Relaxed structures from a DFT study of an O vacancy near the interface of SiO2 on Si(001) (model 2)

They can include metastable forms and reference structures, such as a clean host or a free molecule. Learned potentials proposed many of the starting structures, and made any amorphous part.

A reaction's end (H8O83SSi167), relaxed in HSE06:
259
Lattice="12.1738 0 0 0 12.1738 0 0.0833 -0.0539 29.9199" pbc="T T T"
H 12.091 8.176 0.076
Si 9.04 6.951 0.221
Si 7.016 10.755 0.557
Si 4.097 5.26 0.686
O 7.827 7.931 0.687
Si 0.92 0.414 0.843
O 8.595 5.575 0.945
Si 10.046 3.02 1.131
O 3.868 6.807 1.087
Si 11.133 7.757 1.111
H 3.508 1.236 1.174
O 2.03 11.435 1.172
Si 4.895 1.765 1.254
Si 0.006 4.107 1.252
Si 10.897 11.649 1.286
O 2.973 9.106 1.907
Si 7.3 8.848 1.958
Si 6.139 0.058 2.231
Si 1.119 2.342 2.316
Si 8.723 4.604 2.257
Si 4.728 3.769 2.388
Si 3.529 7.659 2.435
Si 9.912 1.155 2.509
Si 12.033 6.079 2.489
Si 10.977 9.658 2.484
Si 2.501 10.568 2.474
Si 5.576 8.009 3.523
Si 6.727 4.279 3.553
Si 9.015 9.194 3.635
Si 4.344 11.5 3.627
Si 7.918 0.665 3.654
Si 2.946 3.01 3.691
Si 1.781 6.683 3.718
Si 10.258 5.468 3.844
Si 0.621 10.225 3.841
Si 11.638 1.818 3.894
Si 6.117 6.131 4.908
Si 3.668 1.167 4.983
Si 7.296 2.481 5.003
Si 4.927 9.719 5.028
Si 8.479 10.998 5.031
Si 2.376 4.841 5.059
Si 9.622 7.359 5.059
Si 0.037 12.108 5.14
Si 10.959 3.661 5.172
Si 1.207 8.434 5.18
Si 4.276 5.478 6.312
Si 1.887 0.563 6.423
Si 5.476 1.83 6.357
Si 9.1 3.033 6.435
Si 7.842 6.705 6.415
Si 11.487 7.89 6.441
Si 3.091 9.096 6.408
Si 6.692 10.36 6.413
Si 10.325 11.541 6.411
Si 0.606 4.272 6.495
Si 6.083 0.01 7.742
Si 4.867 3.657 7.718
Si 3.665 7.271 7.743
Si 9.728 1.193 7.768
Si 1.24 2.396 7.773
Si 8.487 4.872 7.768
Si 12.13 6.091 7.821
Si 7.266 8.532 7.773
Si 10.928 9.73 7.786
Si 2.476 10.919 7.778
Si 7.908 0.577 9.11
Si 11.578 1.772 9.118
Si 3.057 3.029 9.118
Si 6.672 4.246 9.123
Si 1.822 6.715 9.119
Si 5.448 7.915 9.126
Si 9.098 9.12 9.123
Si 0.615 10.329 9.114
Si 4.284 11.569 9.124
Si 10.307 5.456 9.152
Si 2.433 4.872 10.446
Si 3.652 1.193 10.497
Si 7.265 2.38 10.454
Si 10.938 3.594 10.457
Si 6.08 6.099 10.465
Si 9.714 7.313 10.479
Si 1.219 8.533 10.506
Si 4.864 9.751 10.488
Si 8.521 10.943 10.491
Si 12.19 12.126 10.51
Si 9.102 2.941 11.782
Si 0.6 4.244 11.777
Si 4.259 5.482 11.807
Si 7.894 6.73 11.829
Si 11.532 7.928 11.839
Si 6.692 10.358 11.837
Si 1.846 0.551 11.883
Si 5.467 1.786 11.866
Si 3.039 9.188 11.863
Si 10.364 11.488 11.867
Si 8.475 4.808 13.034
Si 1.248 2.439 13.131
Si 12.117 6.063 13.112
Si 3.68 7.336 13.13
Si 9.71 1.13 13.186
Si 4.88 3.659 13.166
Si 7.355 8.59 13.214
Si 6.018 12.112 13.25
Si 10.974 9.697 13.319
Si 2.415 10.924 13.362
Si 11.59 1.803 14.427
Si 10.247 5.379 14.396
Si 1.788 6.751 14.363
Si 3.068 3.048 14.506
Si 6.738 4.252 14.486
Si 5.516 7.954 14.492
Si 7.874 0.48 14.556
Si 9.143 9.124 14.71
Si 4.254 11.507 14.75
Si 0.585 10.29 14.779
Si 2.487 5 15.678
Si 7.419 2.413 15.779
Si 10.971 3.613 15.764
Si 6.358 6.185 15.773
Si 9.417 7.034 15.833
Si 12.136 0.121 15.946
Si 3.671 1.3 15.969
Si 1.124 8.279 16.031
Si 4.835 9.557 16.092
Si 8.477 10.952 16.129
O 7.877 6.611 16.399
Si 0.495 4.7 16.951
Si 4.218 6.038 16.968
Si 9.349 2.557 17.137
Si 11.546 6.927 17.099
Si 10.104 0.238 17.181
Si 5.621 1.998 17.167
Si 1.726 0.988 17.258
Si 3.204 8.225 17.313
Si 6.71 9.965 17.518
O 5.495 3.386 18.018
O 6.113 0.877 18.23
H 2.08 12.129 18.263
Si 1.449 3.095 18.392
O 9.085 3.272 18.613
Si 4.329 4.365 18.568
O 3.035 3.384 18.719
O 11.316 7.384 18.674
O 10.545 9.919 18.722
O 3.019 8.604 18.911
Si 6.006 11.636 18.986
Si 10.65 11.467 19.228
Si 7.268 8.413 19.326
O 8.856 8.004 19.383
Si 10.4 8.48 19.434
O 6.307 7.083 19.455
S 1.758 5.78 19.607
O 4.505 11.513 19.579
O 0.66 2.892 19.797
O 12.134 11.768 19.829
H 0.487 6.031 19.928
O 4.777 4.952 20.015
Si 8.961 3.078 20.215
O 7.005 11.622 20.259
O 8.121 1.754 20.547
Si 2.997 8.386 20.525
O 9.622 11.729 20.458
Si 5.387 6.341 20.587
H 6.99 9.177 20.56
O 10.432 2.871 20.832
H 2.071 5.267 20.804
O 2.353 0.035 20.856
O 11.02 8.689 20.906
Si 8.23 0.202 20.973
O 8.251 4.332 20.96
O 4.133 7.3 20.985
Si 3.714 11.336 20.972
O 1.502 8.184 21.139
Si 0.776 -0.036 21.183
Si 11.995 2.775 21.156
O 3.44 9.777 21.206
O 0.218 1.351 21.801
O 6.321 5.899 21.843
O 11.775 6.476 21.846
Si 12.207 8.036 21.788
O 0.15 3.938 22.216
O 4.601 11.82 22.225
Si 7.336 4.698 22.257
O 0.602 11.002 22.293
H 8.146 0.044 22.425
O 6.559 3.353 22.73
Si 12.007 5.332 22.953
O 12.152 8.713 23.257
O 8.227 5.17 23.532
Si 12.171 10.298 23.595
Si 4.595 0.037 23.783
O 4.922 1.606 23.843
O 1.134 5.797 23.761
O 10.68 10.875 23.822
O 10.777 5.301 23.973
Si 6.096 2.656 24.116
O 3.139 11.905 24.412
Si 9.394 4.801 24.599
O 5.704 11.42 24.634
O 9.539 3.199 24.781
O 8.192 10.668 24.818
O 7.317 1.885 24.86
O 0.937 10.565 24.887
O 3.218 5.224 25.038
O 5.569 6.402 24.966
O 6.307 8.909 24.977
O 5.506 3.804 25.069
Si 9.702 11.144 25.076
Si 1.638 5.413 25.23
O 9.63 0.574 25.315
Si 6.708 10.419 25.375
Si 8.807 1.953 25.496
Si 4.732 5.13 25.508
Si 2.368 11.011 25.504
O 0.953 3.995 25.646
Si 6.017 7.635 25.903
O 3.261 9.728 25.912
O 9.153 5.512 26.038
O 1.27 6.631 26.232
O 10.309 10.198 26.235
O 2.891 2.483 26.582
Si 1.357 2.929 26.805
O 7.34 7.269 26.75
O 0.43 1.58 26.86
O 4.824 7.94 26.946
O 2.141 11.803 26.89
O 6.638 10.565 27.003
O 8.73 2.271 27.074
O 4.727 5.174 27.123
H 3.598 2.649 27.21
Si 8.251 6.048 27.275
Si 3.699 9.024 27.311
O 12.003 8.517 27.519
Si 1.074 7.446 27.619
Si 11.119 9.893 27.588
Si 0.892 0.249 27.695
O 7.289 4.831 27.764
O 12.007 11.219 27.866
O 2.404 8.313 27.961
O 5.42 2.93 28.105
O 1.13 3.714 28.18
Si 5.759 4.521 28.163
O 5.478 0.309 28.301
O 4.392 10.075 28.34
Si 5.807 10.886 28.384
O 9.269 0.181 28.534
O 9.124 6.597 28.53
Si 8.849 1.744 28.579
O 0.9 6.295 28.761
O 9.993 9.815 28.772
Si 5.839 1.688 29.073
O 1.259 0.745 29.194
O 7.429 1.825 29.338
Si 1.291 4.807 29.334
O 9.847 2.669 29.444
O 5.47 5.135 29.619
Si 9.38 11.112 29.606
O 2.857 4.745 29.792

A reaction's end (H8O83SSi167), relaxed in HSE06:
259
Lattice="12.1738 0 0 0 12.1738 0 0.0833 -0.0539 29.9199" pbc="T T T"
H 12.09 8.172 0.072
Si 9.038 6.95 0.224
Si 7.022 10.752 0.56
Si 4.103 5.261 0.68
O 7.827 7.93 0.692
Si 0.924 0.413 0.835
O 8.589 5.574 0.943
Si 10.042 3.017 1.111
O 3.881 6.808 1.086
Si 11.133 7.758 1.11
H 3.517 1.241 1.161
Si 4.906 1.765 1.243
Si 12.175 4.108 1.241
O 2.034 11.436 1.172
Si 10.902 11.648 1.285
O 2.976 9.109 1.906
Si 7.301 8.85 1.961
Si 6.141 0.058 2.231
Si 1.116 2.346 2.307
Si 8.721 4.601 2.253
Si 4.732 3.769 2.381
Si 3.533 7.662 2.432
Si 9.907 1.157 2.497
Si 12.032 6.079 2.483
Si 10.978 9.658 2.485
Si 2.502 10.571 2.475
Si 5.575 8.018 3.528
Si 6.725 4.286 3.553
Si 9.015 9.203 3.638
Si 4.343 11.508 3.629
Si 7.916 0.674 3.653
Si 2.944 3.018 3.682
Si 1.78 6.689 3.712
Si 10.254 5.475 3.838
Si 0.621 10.231 3.841
Si 11.63 1.828 3.883
Si 6.115 6.141 4.911
Si 3.662 1.178 4.98
Si 7.29 2.491 5.004
Si 4.924 9.729 5.033
Si 8.474 11.009 5.033
Si 2.375 4.85 5.053
Si 9.619 7.366 5.058
Si 0.028 12.12 5.131
Si 10.953 3.671 5.167
Si 1.206 8.439 5.179
Si 4.272 5.492 6.312
Si 1.871 0.583 6.414
Si 5.466 1.845 6.359
Si 9.091 3.053 6.434
Si 7.839 6.723 6.419
Si 11.483 7.903 6.439
Si 3.086 9.107 6.41
Si 6.686 10.377 6.419
Si 10.319 11.558 6.409
Si 0.6 4.29 6.487
Si 6.071 0.029 7.747
Si 4.861 3.675 7.724
Si 3.66 7.282 7.748
Si 9.723 1.215 7.763
Si 1.232 2.418 7.768
Si 8.478 4.891 7.775
Si 12.123 6.105 7.821
Si 7.261 8.551 7.782
Si 10.918 9.746 7.782
Si 2.454 10.938 7.765
Si 7.904 0.606 9.105
Si 11.568 1.807 9.116
Si 3.042 3.06 9.119
Si 6.663 4.269 9.134
Si 1.811 6.733 9.123
Si 5.441 7.929 9.134
Si 9.094 9.146 9.132
Si 0.598 10.352 9.11
Si 4.251 11.595 9.113
Si 10.3 5.479 9.158
Si 12.181 -0.013 10.496
Si 3.639 1.226 10.492
Si 7.278 2.406 10.462
Si 10.931 3.624 10.471
Si 2.414 4.896 10.461
Si 6.066 6.115 10.489
Si 9.701 7.334 10.487
Si 1.193 8.553 10.502
Si 4.817 9.772 10.467
Si 8.517 10.981 10.49
Si 5.469 1.809 11.848
Si 9.105 2.978 11.813
Si 0.58 4.284 11.805
Si 4.232 5.505 11.832
Si 7.889 6.744 11.848
Si 6.647 10.401 11.78
Si 1.828 0.594 11.875
Si 11.515 7.954 11.851
Si 3.004 9.2 11.865
Si 10.363 11.551 11.869
Si 1.233 2.473 13.147
Si 8.49 4.836 13.091
Si 7.265 8.638 13.144
Si 9.738 1.184 13.231
Si 4.895 3.668 13.159
Si 12.077 6.097 13.155
Si 3.601 7.348 13.163
Si 6.021 12.139 13.228
Si 10.952 9.75 13.294
Si 2.404 10.968 13.335
Si 7.869 0.53 14.547
Si 11.607 1.895 14.52
Si 3.088 3.036 14.485
Si 6.723 4.285 14.511
Si 10.231 5.457 14.497
Si 1.719 6.764 14.452
Si 5.457 7.983 14.47
Si 9.031 9.252 14.584
Si 0.573 10.361 14.745
Si 4.261 11.52 14.716
Si 2.55 4.972 15.674
Si 9.25 7.235 15.72
Si 7.431 2.445 15.788
Si 6.284 6.232 15.771
Si 11.011 3.713 15.921
Si 12.16 0.154 15.984
Si 3.696 1.286 15.956
Si 1.083 8.407 16.049
Si 4.812 9.585 16.081
Si 8.455 11.01 16.115
O 7.778 6.743 16.376
H 11.636 5.976 16.662
Si 4.197 6.037 17.015
Si 11.252 7.371 16.974
Si 0.843 4.272 17.108
Si 10.104 0.269 17.193
Si 5.627 2.023 17.165
Si 9.348 2.586 17.172
Si 1.875 0.668 17.334
Si 3.182 8.239 17.299
Si 6.687 10.017 17.494
O 5.514 3.462 17.924
H 2.277 11.584 18.018
O 6.024 0.947 18.311
Si 1.696 2.68 18.535
O 9.029 3.265 18.649
Si 4.347 4.343 18.633
S 1.188 5.791 18.635
O 10.929 7.468 18.576
O 10.444 10 18.812
O 3.178 3.249 18.923
O 3.057 8.559 18.91
Si 6.009 11.664 18.993
Si 10.644 11.545 19.265
O 6.288 7.085 19.443
Si 7.103 8.509 19.379
H 0.247 5.471 19.537
Si 10.248 8.568 19.523
O 4.539 11.426 19.632
O 8.681 8.25 19.7
O 12.169 11.787 19.797
O 0.784 2.765 19.879
O 4.88 4.905 20.051
O 7.085 11.652 20.205
Si 8.993 3.096 20.258
Si 3.007 8.325 20.513
H 6.548 9.264 20.524
O 9.688 11.861 20.538
Si 5.419 6.322 20.602
O 8.123 1.81 20.662
O 10.501 2.856 20.765
O 2.371 0.019 20.872
O 11.062 8.639 20.905
Si 8.243 0.243 21.014
O 8.339 4.37 21.018
O 4.133 7.245 20.979
O 1.513 7.92 20.988
Si 3.705 11.273 21
Si 12.039 2.697 21.192
O 3.326 9.728 21.228
Si 0.787 12.093 21.186
Si 0.07 7.9 21.718
O 11.771 6.356 21.788
O 0.189 1.262 21.859
O 6.378 5.934 21.858
O 0.61 10.904 22.235
O 0.17 3.842 22.272
Si 7.378 4.725 22.287
O 4.613 11.713 22.252
H 8.095 0.011 22.45
O 6.582 3.38 22.73
Si 12.029 5.266 22.942
O 0.092 8.604 23.184
Si 12.212 10.185 23.545
O 8.243 5.178 23.584
O 1.146 5.772 23.745
Si 4.621 0.003 23.791
O 4.967 1.57 23.782
O 10.711 10.737 23.801
O 10.806 5.274 23.977
Si 6.118 2.639 24.093
O 3.161 11.899 24.425
Si 9.429 4.777 24.617
O 5.73 11.406 24.659
O 7.344 1.866 24.829
O 9.57 3.169 24.762
O 0.978 10.49 24.831
O 8.215 10.622 24.807
O 5.58 6.369 24.949
O 3.226 5.206 25.038
O 6.318 8.884 24.975
Si 9.733 11.089 25.039
O 5.496 3.759 25.063
O 9.663 0.53 25.233
Si 1.645 5.398 25.217
Si 6.734 10.388 25.38
Si 8.84 1.909 25.455
Si 4.741 5.099 25.495
Si 2.381 10.974 25.485
O 0.963 3.981 25.646
Si 6.032 7.6 25.89
O 3.293 9.706 25.902
O 9.201 5.466 26.069
O 1.273 6.62 26.216
O 10.324 10.184 26.237
O 2.895 2.448 26.584
O 7.362 7.227 26.724
Si 1.366 2.912 26.801
O 0.434 1.565 26.856
O 4.845 7.909 26.939
O 2.119 11.76 26.867
O 8.766 2.21 27.037
O 6.669 10.538 27.008
O 4.747 5.155 27.11
H 3.609 2.645 27.195
Si 8.271 6.018 27.279
Si 3.722 8.997 27.299
O 12.017 8.508 27.516
Si 1.085 7.433 27.605
Si 11.126 9.878 27.592
Si 0.893 0.231 27.688
O 7.306 4.803 27.769
O 2.421 8.292 27.945
O 12.002 11.21 27.878
O 5.42 2.915 28.099
O 1.147 3.697 28.179
Si 5.77 4.505 28.158
O 5.484 0.288 28.292
O 4.413 10.048 28.331
Si 5.824 10.866 28.379
O 9.283 0.158 28.532
O 9.126 6.592 28.535
Si 8.864 1.72 28.556
O 0.905 6.285 28.748
O 9.999 9.794 28.775
Si 5.847 1.67 29.059
O 1.273 0.73 29.183
O 7.439 1.809 29.305
Si 1.296 4.8 29.326
O 9.848 2.66 29.424
O 5.473 5.128 29.608
Si 9.389 11.095 29.608
O 2.859 4.748 29.794
